Computed values

We ran r2SCAN-D4//ωB97X-D3(BJ) on the gas-phase dissociative electron attachment e⁻ + AlMe2(AsH3) → AlMe(AsH3)⁻ + CH3 (remark: not checked against measurements) and found that its reaction threshold energy from thermochemistry at 0 K is 1.83 eV. We ran DD-RSH-CAM on Fe_Ta in anosovite-type Ta3N5 (Wyckoff 4c, CN = 6 (N), d_avg = 2.08 Å) (remark: less sure for a partly filled d or f shell; a charge may not be stable; this method missed its lab check) and found that its ε(4+/3+) − Ev is 0.01 eV and its Ec − ε(4+/3+) is 2.29 eV. We ran r2SCAN ΔSCF on r2SCAN+rVV10 geometries on a Hf atom (bonded to 4 O, and to 2 Cu of the surface) of intact adsorbed Hf(OMe)4 on pristine Cu(111) (adsorbate coverage of 1.14 per nm²) (remark: not checked against measurements; less sure for a transition metal in a compound) and found that its core-level Hf 4f7/2 binding-energy shift (relative to Hf bonded to 4 O in gaseous Hf(OMe)4, after adding the adsorbate-free surface's work function) is -0.84 eV, its initial-state part of the Hf 4f7/2 shift (relative to Hf bonded to 4 O in gaseous Hf(OMe)4, after adding the adsorbate-free surface's work function) is 1.47 eV and its final-state (screening) part of the Hf 4f7/2 shift (relative to Hf bonded to 4 O in gaseous Hf(OMe)4, after adding the adsorbate-free surface's work function) is -2.31 eV. We ran r2SCAN+rVV10 on a surface Ru atom (bonded to 9 Ru, and to O of the adsorbate; 1.2 Å below the adsorbate-free surface's top heavy atom) beside intact adsorbed CF3COOH on Ru(0001), with a quarter layer of O in hcp hollows (2×2) (coverage 0.99 per nm²) and found that its minimum bond distance r_min(Ru–Ru) is 2.58 Å, its max. Ru-Ru bond distance is 2.72 Å and its distance from surface Ru to the bonded O atom of the adsorbate is 2.15 Å. When the reaction [C2H5O]* + MoO2Cl2 → Cl* + [C2H5O]MoO2Cl at a full inhibitor layer of ethanol (bound by EtOH + OH* → C2H5O* + H2O; 4.1 per nm²) on a-TiO2 (4.1 OH/nm²) (surface cell area 1.46 nm², p = 10 Pa) is calculated with transition-state theory on optB88-vdW//r2SCAN+rVV10 (remark: not checked against measurements; no saddle was found; one patch of a glass that a learned potential made; the products lie above the transition state; with estimated vibrations), the log10 of the reaction probability at 400 °C is -0.1. We ran LC-ωPBE-D3(BJ)/SMD//B3LYP-D4 on the wet-etch step in which aqueous HF2⁻ breaks the Si-H bond of the silicon model cluster Si(SiH3)(OH)2-H (with 3 extra explicit water molecules and 1 M etchant, via an associative route) (remark: this method missed its lab check) and found that its largest free energy barrier at 25 °C measured from the reactants or any preceding minimum is 55.7 kJ mol⁻¹ and its base-10 logarithm of the per-bond Eyring rate in s⁻¹ at 25 °C and an etchant concentration of 1 mol L⁻¹ is 3.0. When a surface Mo atom (bonded to 10 Mo, and to N of the adsorbate; 0.2 Å above the adsorbate-free surface's top heavy atom; one of 2 alike) beside intact adsorbed Ti(NMe2)4 on pristine Mo(110) (adsorbate coverage of 0.89 per nm²) is calculated with PBEsol ΔSCF on r2SCAN+rVV10 geometries (remark: its lab check passed, but had no case like this), the Mo 3d5/2 core-level binding energy relative to EF (calibrated against one experimental peak) is 227.83 eV and the EB(Mo 3d5/2) − EB(substrate Mo 3d5/2) is -0.06 eV. When hexagonal wurtzite Zn0.67Mg0.33O with 4.17% anion-site S doping (fully relaxed, single Zn32Mg16O46S2 SQS) is calculated with LDA (remark: the same calculation in r2SCAN+rVV10 missed its lab check), the high-frequency dielectric constant perpendicular to the c axis is 4.12 and the ε∞,∥ is 4.22. When monoclinic (P21/c) Hf0.5Zr0.5O2 with Sb on 12.5% of the cation sites and compensating vacancies on 3.12% of the O sites (stress-free, one quasi-random Hf14Zr14Sb4O62 cell) is calculated with r²SCAN, the mean static dielectric constant at fixed strain is 22.1, the lowest principal static dielectric constant at constant strain is 18.1, the middle principal static relative permittivity at fixed strain is 22.4 and the largest eigenvalue of the static dielectric tensor at fixed strain is 25.8. We ran r²SCAN on interstitial hydrogen in amorphous InGaZnO4 (remark: a learned potential made the glass; not checked against measurements; some of its traps are shallow in r2SCAN, and may ionise in a larger cell) and found that its site-to-site standard deviation of the energy difference between the OH configuration with two adjacent trapped electrons and the hydride configuration (q = -1) is 0.42 eV. When the gas-phase dissociative electron attachment e⁻ + Re(O)Me → ReO⁻ + CH3 is calculated with PBE0-D3(BJ)//ωB97X-D3(BJ) (remark: not checked against measurements), the reaction threshold energy from thermochemistry at 0 K is 1.81 eV. We ran HSE06 on r2SCAN+rVV10 geometries on 2H-WS2:Ta (P63/mmc, [Ta] = 7.7×10²⁰ cm⁻³, 4.17% of W sites) (neutral dopants periodically arranged in the layered bulk, cell fixed to the undoped r2SCAN+rVV10 one, spin-orbit interaction omitted) (remark: not checked against measurements) and found that its Fermi velocity relative to that of the undoped band, corrected for supercell zone folding is 1.01, its unfolded spectral weight at the Fermi level is 89 %, its proportion of the band's wavefunction weight on Ta sites at E = EF is 5.7 % and its fraction of the band on the replaced host atom prior to doping, at the Fermi surface is 2.9 %. We ran r2SCAN-D4//ωB97X-D3(BJ) on the gas-phase dissociative electron attachment e⁻ + WCpH → WH⁻ + Cp (remark: not checked against measurements) and found that its reaction threshold energy from thermochemistry at 0 K is 3.12 eV. We ran PBEsol on Gd,Sc-codoped polar orthorhombic (Pca2_1) ZrO2 with Gd on 3.12% and Sc on 3.12% of the cation sites and compensating vacancies on 1.56% of the O sites (zero stress, single Zr30GdScO63 SQS, homogeneous polarization switching via the tetragonal phase) (remark: not checked against measurements) and found that its ΔEsw (switching barrier) is 31.3 meV per formula unit, its E_reversed − E_initial (dopants fixed in place) is 8.6 meV per formula unit and its spontaneous polarization Ps (half the switched charge along c) is 49.8 μC/cm2. We ran DD-PBE0 on an interstitial O2 molecule in amorphous In-Ga-Zn oxide (In:Ga:Zn = 1:1:4) (at a site beside a void where it rests at charge 0 as a triplet O2 molecule, with O bonded to Zn at 2.44 Å, and O bonded to no metal) (remark: a learned potential made the glass; not checked against measurements, and a related check on crystals missed; one site in one model) and found that its Ec − ε(0/2−) is 1.10 eV, its Ec − ε(0/−) is 1.46 eV and its Ec − ε(−/2−) is 0.73 eV. We ran r2SCAN+rVV10 on one hafnium atom on an unsupported, defect-free monolayer of 1T-PtS2 (remark: not checked against measurements; a trap on the path costs more to leave) and found that its penetration barrier through the sheet from the landing site is 0.46 eV.